{"compound": "LaYO2I2", "space_group": "P4mm", "system": "temperature: 300", "method": "r2SCAN+D4", "lattice thermal conductivity along the most conductive direction at 300 K (dispersion-corrected r2SCAN) [W m⁻¹ K⁻¹]": 5.6, "lattice contribution to the thermal conductivity along the least conducting axis at 300 K, calculated by solving the BTE with the r²SCAN functional [W m⁻¹ K⁻¹]": 0.48, "isotopically pure average lattice thermal conductivity at 300 K (r2SCAN, BTE) [W m⁻¹ K⁻¹]": 3.92, "mean relative phonon linewidth at 300 K (BTE, r2SCAN) [%]": 2.1, "mean free path above which phonons carry half of the heat at 300 K (Boltzmann transport, r²SCAN) [nm]": 12.4}
{"compound": "LiNi3O4", "space_group": "Cmmm", "method": "r2SCAN+U", "volume [Å^3/atom]": 9}